ordered Si0.5Sn0.5 (space group No. 186) by optB88-vdW => G_Hill 36.33 GPa, E_VRH 89.42 GPa, elastic constant C11 109.7 GPa, elastic constant C12 33.37 GPa, elastic constant C13 21.53 GPa, elastic constant C33 126.1 GPa
In3PAs2 (space group P3m1) by PET-OMAD-S (machine-learned potential) => elastic constant C44 22.61 GPa, Voigt-Reuss-Hill Poisson ratio ν_VRH 0.297, empirical Vickers hardness estimate 3.986 GPa, aggregate compressional wave velocity V_P 4.138 km/s, transverse acoustic velocity v_T in polycrystalline form 2.225 km/s, Θ_D (elastic) 245.7 K
PbCdSeTe (space group No. 25), at the lattice parameters of CdHgSeTe by PBE (remark: doubtful: the gap is so narrow that the bands may be inverted) => hole effective mass (harmonic mean over directions) 0.478 m₀
epsilon-TiH2 (space group No. 139), +1.6% (001) biaxial strain by r2SCAN => mean density of states in a window of roughly ±0.2 eV centred on E_F 0.265 states/eV per atom, average band velocity magnitude at E_F 3.234 10⁵ m/s, strain energy per atom 2.170 meV/atom, half-trace of the in-plane stress tensor (compression negative) 3.603 GPa
Ru2LaKO6 (space group No. 121), +1.5% (001) biaxial strain by HSE06 => net magnetic moment μ 0.40 μB per atom
hcp Pt (space group P63/mmc) by EAM (force field) => G_Hill 60.54 GPa, E_VRH 168.9 GPa, elastic constant C11 390.1 GPa, elastic constant C12 248.2 GPa, elastic constant C13 200.6 GPa, elastic constant C33 352.2 GPa [observed: Pt (Fm-3m): shear modulus 64.1 GPa; Pt (fcc, Fm-3m): Young's modulus 173 GPa]
WSSe, atomically thin sheet, +1.5% equibiaxial in-plane strain by PBEsol (remark: doubtful) => electron affinity (EA) 3.55 eV
Sc2GaAl3N6 (space group Cm) by PBE => formation enthalpy -1.13 eV atom⁻¹
Cu2AgSb (space group No. 216) by PET-OMat-S (machine-learned potential) => elastic constant C11 62.84 GPa, elastic constant C12 107.5 GPa, elastic constant C44 -43.72 GPa
Mg2CoV2O8 (space group Cmce) by PBE+U => formation enthalpy -2.49 eV atom⁻¹
CuAu2Pd2Co (space group No. 6), -1% (001) biaxial strain by PBE (remark: doubtful) => mean density of states in a window of roughly ±0.2 eV centred on E_F 0.862 states/eV per atom
ordered Mg0.2Zn0.8S (space group No. 160), -2.4% uniaxial deformation along [11-20] by r2SCAN => average strain perpendicular to the loading direction 0.691 %